Computed values

Q: What does r²SCAN+DMFT at 600 K with a fixed double counting, paramagnetic give for TiFeSb (F-43m)?
A: The paramagnet's gap by DMFT is 0.0 eV, the largest instantaneous local moment along one axis by DMFT is 1.87 μB and the lasting local moment by DMFT is 1.03 μB.

Task: estimate the PBEsol+DMFT at 600 K, paramagnetic result for AlNiY3Se7 (P63, hexagonal) (double counting: following, bands: pbesol, kelvin: 600).
Answer: paramagnet's gap by DMFT 2.17 eV, paramagnet's largest lasting local moment along one axis by DMFT 1.77 μB and largest instantaneous local moment along one axis by DMFT 1.85 μB

Q: What does PBEsol+DMFT at 600 K with a fixed double counting, paramagnetic give for HgCr2S4 (Fd-3m)?
A: The paramagnet's gap by DMFT is 1.2 eV, the largest instantaneous local moment along one axis by DMFT is 3.35 μB and the lasting local moment by DMFT is 3.14 μB.
Experiment gives it an optical gap of 1.4 eV (spinel, 298 K).

Q: What does r²SCAN+DMFT at 600 K with a fixed double counting, paramagnetic give for NbTa2Ti2C5 (C2/m, monoclinic) (double counting: fixed, bands: r2scan, kelvin: 600)?
A: The paramagnet's gap by DMFT is 0.0 eV, the mass enhancement by DMFT is 1.10, the electronic heat capacity coefficient γ by DMFT, per formula unit is 6.8 mJ/(mol K²), the paramagnet's largest lasting local moment along one axis by DMFT is 0.00 μB and the largest instantaneous local moment along one axis by DMFT is 1.64 μB.

Task: estimate the PBEsol+DMFT at 600 K with a fixed double counting, paramagnetic result for Mn5ZnGa4 (P4/mmm).
Answer: paramagnet's gap by DMFT 0.0 eV, largest instantaneous local moment along one axis by DMFT 3.29 μB and paramagnet's largest lasting local moment along one axis by DMFT 3.03 μB

Q: What does r²SCAN+DMFT at 600 K with a fixed double counting, paramagnetic give for MnB (Cmcm) (double counting: fixed, bands: r2scan, kelvin: 600)?
A: The paramagnet's gap by DMFT is 0.0 eV and the largest instantaneous local moment along one axis by DMFT is 2.17 μB.
Measurements on MnB (Pnma) find a band gap of 0 eV (a metal, no gap).

Task: estimate the r²SCAN+DMFT at 600 K with a fixed double counting, paramagnetic result for Sr2NiGa (R3m).
Answer: paramagnet's gap by DMFT 0.0 eV, mass enhancement by DMFT 1.08, electronic heat capacity coefficient γ by DMFT, per formula unit 10.1 mJ/(mol K²), largest instantaneous local moment along one axis by DMFT 0.93 μB and paramagnet's largest lasting local moment along one axis by DMFT 0.06 μB

Task: estimate the PBEsol+DMFT at 600 K with a fixed double counting, paramagnetic result for RhCrCuSe4 (Imma, orthorhombic).
Answer: paramagnet's gap by DMFT 0.0 eV, largest instantaneous local moment along one axis by DMFT 3.39 μB and lasting local moment by DMFT 3.15 μB

Task: estimate the r²SCAN+DMFT at 600 K with a fixed double counting, paramagnetic result for Fe6Ge2B (P-62m, hexagonal) (double counting: fixed, kelvin: 600).
Answer: paramagnet's gap by DMFT 0.0 eV and paramagnet's largest lasting local moment along one axis by DMFT 1.64 μB

Task: estimate the r²SCAN+DMFT at 600 K with a fixed double counting, paramagnetic result for ZrNb2C2 (C2/c).
Answer: paramagnet's gap by DMFT 0.0 eV, mass enhancement by DMFT 1.06, electronic heat capacity coefficient γ by DMFT, per formula unit 5.8 mJ/(mol K²) and instantaneous local moment by DMFT 1.678 μB

Q: What does PBEsol+DMFT at 600 K with a fixed double counting, paramagnetic give for B2 CoFe (Pm-3m, cubic) (double counting: fixed, bands: pbesol, kelvin: 600)?
A: The paramagnet's gap by DMFT is 0.0 eV, the paramagnet's largest lasting local moment along one axis by DMFT is 2.40 μB and the largest instantaneous local moment along one axis by DMFT is 2.67 μB.
Measurements on CoFe (phase not stated) find a band gap of 0 eV (metallic, no gap).

Task: estimate the r²SCAN+DMFT at 600 K with a fixed double counting, paramagnetic result for Ga3Ta5 (I4/mcm, tetragonal).
Answer: paramagnet's gap by DMFT 0.0 eV, mass enhancement by DMFT 1.06, electronic heat capacity coefficient γ by DMFT, per formula unit 11.0 mJ/(mol K²), largest instantaneous local moment along one axis by DMFT 1.67 μB and paramagnet's largest lasting local moment along one axis by DMFT 0.07 μB